Compound, Symmetry, System, Theory, Result, lab value
BaSrInTaO6, I-4, -, r2SCAN, calculated density 7.37 g/cm^3; E_hull (compound itself excluded from the hull) 14 meV/atom; cohesive energy per atom 6.09 eV per atom, -
Li11Ti24N36, Pmmm, -, PBEsol, formation enthalpy -1.50 eV per atom, -
BaLa2ZnO5, I4/mcm, -, r2SCAN, formation enthalpy -3.08 eV per atom, -
1T-titanium disulfide, P-3m1, -, r2SCAN+rVV10, calculated density 3.21 g/cm^3; E_hull (compound itself excluded from the hull) -28 meV/atom; cohesive energy per atom 5.20 eV per atom, "density = 3.27 g/cm³ (C6), cohesive energy = 4.94 eV per atom (heats of formation)"
Fe6SnGe, P-6m2, -, r2SCAN, modulus of rigidity 53 GPa; Young's modulus E 139 GPa, -
La7Ti8Sb8AsO48, P1, -, HSE06, computed E_gap 3.91 eV, -
FeCoSi2, P21, -, revTPSS, total magnetic moment per atom 0.26 μ_B/atom, -
W8Fe2Al, I4/mmm, element: Fe, r2SCAN, maximum isomer shift difference Δδ between ⁵⁷Fe sites 0.00 mm/s; ⁵⁷Fe quadrupole splitting 0.34 mm/s, -
V3Mn4Al, Pmmm, -, r2SCAN, cell volume per atom 13.6 A^3/atom, -
Bi2Se3 (bismuth(III) selenide), P321, -, HSE06, computed E_g^dir 0.91 eV, "Bi2Se3 (rhombohedral, R-3m): band gap = 0.3 eV (single crystal)"
Mg2ZnTe3O12, P-31m, -, r2SCAN, total magnetic moment per atom 0.00 μ_B/atom, -
Ti15W17, Fm-3m, -, r2SCAN, compression modulus 207 GPa, -
Ni2Pt3Si3, Pbam, -, r2SCAN, computed E_gap 0.00 eV, -
γ-tristrontium tungstate, -, (100) slab, r2SCAN, surface energy γ 1.00 J/m^2, -
NbMoSe, P4/nmm, -, rev-vdW-DF2, cell volume per atom 18.3 A^3/atom, -
Be8BPO6N4, P21, -, r2SCAN+rVV10, compression modulus 246 GPa, -